Simulation summary

HSE06 predicts that a (11-20) slab of Zn2CdSSe2 (P3m1, No. 156) (10.1-Å-thick slab) has an E_vac − E_CBM of 3.61 eV.